Simulation summary

wurtzite-type ZnO with lithium substituted on 25% and boron on 25% of the cation sites, zero stress, one Zn₂₄Li₁₂B₁₂O₄₈ special quasirandom structure (SQS); r2SCAN+rVV10; average Z*_Born(O) for directions perpendicular to c -1.86 e; mean c-axis Born effective charge of O -1.86 e
wurtzite AlN with substitutional Zn (2.08% of cations) and substitutional O (2.08% of anions), zero stress, one Al₄₇ZnN₄₇O special quasirandom structure (SQS); r2SCAN+rVV10; average Z*_Born(O) for directions perpendicular to c -2.30 e; mean c-axis Born effective charge of O -2.47 e